Computed values

Si vacancy decorated with 4 H atoms near the interface of HfSiO4 on Si(001), 3.1 Å beneath the top (001) surface of Si in contact with HfSiO4, interface 1; r²SCAN (remark: one site in one model; shallow levels aren't counted); stable charge state throughout the Si band gap: 0.00 e
Si dangling bond (backed by three O) with added F near the interface of nitrided SiO2 on Si(110), in the amorphous SiO2, 6.1 Å away from interface 1; r²SCAN (remark: one site in one model; shallow levels aren't counted; a lower structure may be missing); stable charge state throughout the Si band gap: 0.00 e